interstitial hydrogen close to the interface between pseudomorphic Al0.5Ga0.5N and GaN(0001), depth 5.3 Å in GaN from interface 1 between Ga-face (0001) GaN and Al0.5Ga0.5N, coordinated by 1 N at q = +1, by 3 Ga at q = -1 by hybrid DFT (HSE06) (remark: one site in one model) -> integrated spin density in charge state -1 0.00 μB, nearest-neighbour distance of the H atom (H–Ga), q = -1 1.834 Å, atomic charge of H in the intrinsic atomic orbital basis, charge state -1 -0.25 e
Si(001)-2x1 with a chemisorbed H layer, gain peak (mostly the symmetric B-H stretch of BH2 bonded to two Ge) in the infrared difference spectrum (after less before, reacting groups only, field normal to the surface, 20 cm-1 line width) of the step BH3(g) + H* → BH2* + H2(g) (at a surface Ge atom next to Ge), A_cell = 2.4 nm² by r2SCAN+rVV10 (remark: the product may have lower forms) -> vibrational frequency in the harmonic approximation 2500 cm⁻¹
fluorinated β-Ga2O3(010), with 11.6 F per nm², reaction GaBr2* + F* + HBr(g) → GaBr3* + HF(g) at a top Ga atom (originally bonded to 3 F and 2 O), 1.37 nm² cell by ωB97M-V//r2SCAN+rVV10 (remark: not checked against measurements; a state may be metastable; the surface is metastable, as it has a lower form) -> ΔE_uptake of the ligand 0.34 eV
In-Zn-O in the amorphous phase (In:Zn at. ratio 5:1), O atom (neighbours Zn at 2.03 Å (which has 4 O), In at 2.10 Å (5 O), In at 2.13 Å (6 O), Zn at 2.19 Å (5 O); H at 2.18 Å; 2.18 Å from the defect) at interstitial H (charge 0; as H on metal; nearest metals Zn at 1.9 Å, Zn at 2.8 Å, Zn at 3.0 Å, In at 3.0 Å and In at 3.1 Å) by DFT (r2SCAN) (remark: a learned potential made the glass; this form is never the stable one in HSE06) -> s-projected atomic spin population (PAW sphere) 0.009 electrons, np↑ − np↓ within the atomic PAW sphere 0.115 electrons
wurtzite-structure GaN with 33.3% of its cation sites occupied by In, (0001) film, +3% biaxial strain, one Ga32In16N48 SQS, single-domain by DFT-PBEsol (remark: the same calculation in r2SCAN+rVV10 missed its lab check) -> effective piezoelectric coefficient d33,f of a clamped film along the film normal 5.21 pm/V
α-quartz silica in P3_221, magnesium-hydrogen pair (Mg_Si–H_i), total spin moment of 1 μB in the -2 charge state and 0 μB in the -3 charge state by DFT (r2SCAN) (remark: one charge is never the lowest (negative U); the pair isn't bound at some charges; an unsure charge correction; this method missed its lab check) -> (3-/2-) triple acceptor level above the valence band 5.40 eV, (3-/2-) triple acceptor level below the conduction band 1.21 eV
CH2CH adsorbed on Al/Ir-terminated IrAl(110) by rev-vdW-DF2 -> minimum adsorbate–surface C–Ir distance 2.08 Å, minimum adsorbate–surface C–Al distance 2.30 Å, r_max(C–H), adsorbate-internal bonds 1.12 Å, C-C bond length of the adsorbed species 1.44 Å
reaction MoCp(CO)2(NO)* + O* → MoCp(CO)(NO)* + CO2* on Mo(321) by optB88-vdW//rev-vdW-DF2 (remark: the same calculation in rev-vdW-DF2 missed its lab check; only an estimate, as no saddle converged; further bonds break past the saddle) -> Ea relative to separately adsorbed reactants 2.49 eV
diffusion of the Ti self-interstitial along the coherent interface of C54 TiSi2(001) with O-terminated α-quartz SiO2(0001), 1:1 surface cell match, 0.1° rotation, SiO2 strained by -2.9% and -3.4%, a < b < c setting by DFT-PBEsol (remark: the same calculation in r2SCAN missed its lab check; an idealized interface; metastable, as the host can rebuild around the defect; a path might leave an antisite behind; not relaxed in its magnetic state; may depend on the cell's width) -> migration barrier Em, [110] direction 1.63 eV, in-plane migration barrier perpendicular to [110] 1.63 eV, excess migration barrier over bulk for the easiest direction 0.55 eV, migration barrier in the easiest direction minus the bulk's, plus the segregation energy -2.83 eV
aqueous conversion of [Fe(C4H3O6)(H2O)3] (octahedral, sextet, ligand bound by 1 alcohol O and 2 carboxyl O, protonated at alcohol O) to [Fe(C4H4O6)(OH)(H2O)4] (octahedral, sextet, ligand bound by 1 carboxyl O, protonated at alcohol O ×2), balanced by liquid water; ligand, in any protonation state: L-tartrate by ωB97M-V/SMD//B3LYP-D4 with 12 explicit outer waters and a learned potential's vibrations (remark: not checked against measurements; unsure by about 10 kJ/mol) -> change in standard Gibbs free energy at 25 °C 15.0 kJ/mol
the aqueous oxidation of the Ge-H bond of GeH2(SiH3)-H (a cluster model of SiGe) by HO2⁻, 3 further explicit waters, etchant at 1 mol/L, one-step oxidation by B3LYP-D4/C-PCM (remark: this method missed its lab check; B3LYP-D4 and ωB97M-V disagree, so the saddle may be misplaced; ωB97M-V's barriers for Ge and SiGe are far above those from measured etch rates) -> Gibbs free energy increase at 25 °C between the two points that define the ωB97M-V barrier 107.0 kJ/mol
calcium fluoride (CaF2) in Fm-3m, calcium-site zirconium, μi = μi(pure element) for every species by rev-vdW-DF2 with HSE06 band edges (remark: not checked against measurements) -> ΔHf (EF = E_VBM + Eg/2) 0.22 eV, ground-state defect charge for EF − EV = Eg/2 2 e
reaction Rh(Cp)* → Rh* + (Cp)* on Rh(211) by optB88-vdW//rev-vdW-DF2 (remark: the same calculation in rev-vdW-DF2 missed its lab check) -> activation energy from the adsorbed reactant 0.43 eV
gas-phase reaction HfCl4 + HF → HfFCl3 + HCl by transition-state theory on PBE0-D3(BJ) (remark: not checked against measurements; the reactants first form a complex; the barrier from the reactants' complex may be much higher) -> log10 of the reaction frequency per molecule (s⁻¹) in 100 Pa of co-reactant at 200 °C 3.3, log10 of the reaction frequency per molecule (s⁻¹) in 100 Pa of co-reactant at 300 °C 3.4, log10 of the reaction frequency per molecule (s⁻¹) in 100 Pa of co-reactant at 400 °C 3.4
nitrogen incorporated in place of oxygen in an amorphous In-Ga-O network (In-to-Ga ratio of 2 to 1), q = 0, N bound to Ga (1.89 Å), In (2.06 Å) and In (2.12 Å) by DFT (r2SCAN) (remark: a learned potential made the glass) -> Bader charge on that N atom -1.12 e
InCl3 adsorbed on Ir(111), with a quarter layer of O in fcc hollows (2×2), coverage 0.98 per nm², intact by r2SCAN+rVV10 (remark: partly dissociated, with a bond stretched by over 18%) -> Bader charge on the adsorbate (net, positive for electron loss) -0.09 e, work function shift upon adsorption 0.50 eV
freestanding (101)-oriented ZrO2 thin film 8 cation layers thick, cut from the ferroelectric orthorhombic Pca2_1 phase, c as the polar axis, uptake of 3 H2O per surface plus transfer of 1 H⁺ from the positive to the negative surface, cell area 37 Å² by r2SCAN+rVV10 (remark: not checked against measurements) -> avg. H2O–cation bond length (H2O bound to 1 cation, negative polar face) 2.37 Å, mean Bader charge on H2O bonded to 1 cation at the negative polar face 0.00 e
gas-phase dissociative ionization e⁻ + SiMe3(dmae) → SiMe2(dmae) + CH3⁺ + 2 e⁻, dmae: 2-dimethylaminoethoxo by ωB97M-V//ωB97X-D3(BJ) (remark: not checked against measurements) -> thermochemical threshold at 0 K 13.76 eV
beta-silicon nitride, boron-phosphorus pair (B_Si–P_Si), charge +1, spin 1/2, about C1 symmetry, nucleus: Si with 4 N at 1.71 to 1.82 Å, 1.82 Å from the atom with the most spin by r2SCAN on HSE06 geometries (remark: the isotropic part lacks core polarization) -> Fermi-contact hyperfine coupling a for silicon-29 24.4 MHz, axial component b of the ²⁹Si hyperfine tensor (A∥ = a + 2b) 0.31 MHz
platinum dialuminide (PtAl2) in Fm-3m, interstitial chlorine (Cl_i) diffusion, at 1 bar Cl2, assuming a dilute solution and no compound formation by PBEsol + harmonic transition-state theory on rescaled r2SCAN geometries and vibrations (remark: not checked against measurements; a lower, broken-up form of the interstitial isn't counted; an unconverged hop may be higher; the barrier differs much at the rougher settings that chose the path) -> log10 permeability in atoms/(m·s) at 100 °C -15.1, log10 permeability in atoms/(m·s) at 400 °C -0.2, log10 permeability in atoms/(m·s) at 800 °C 6.8
Mn substituting for Ru at the Σ3 (112)[1-10] symmetric tilt grain boundary in CsCl-type RuAl, substituting on the most open Ru site, one solute atom per 0.87 nm² by DFT (r2SCAN) (remark: not checked against measurements; the host has moments that may be an artifact) -> E_seg relative to a substitutional site in bulk RuAl (negative if bound) 0.10 eV
MoOF4 + N2H4 → MoO(NH2NH)F3 + HF (gas-phase protonolysis) by ωB97M-V//ωB97X-D3(BJ) -> Eckart tunneling correction factor for the highest transition state at 100 °C 1, Eckart tunneling correction factor for the highest transition state at 200 °C 1, Eckart tunneling correction factor for the highest transition state at 300 °C 1, Eckart tunneling correction factor for the highest transition state at 400 °C 1
F⁻-mediated Si–Si scission of SiH2(OH)-Si(SiH3)(GeH3)2 (a cluster representing SiGe) in aqueous medium, 3 extra explicit H2O, [etchant] = 1 M, associative pathway by r2SCAN-D4/SMD//B3LYP-D4 (remark: this method missed its lab check) -> G(product complex) − G(separated reactants) at 25 °C -47.4 kJ/mol
N2H4/a-Al2O3 with 7.2 surface OH groups per nm², 0.90 intact molecules per nm² by r2SCAN+rVV10 (remark: one small patch, and a learned potential made the glass; the surface is metastable, as it has a lower form) -> surface deformation energy 0.39 eV, adsorbate contribution to the deformation energy 0.01 eV, adsorbate-surface interaction energy E_int at the adsorbed geometry -1.91 eV, nonlocal dispersion contribution to the adsorption energy -0.19 eV, ΔZPE of adsorption 0.11 eV, highest harmonic wavenumber of the adsorbate 3537 cm⁻¹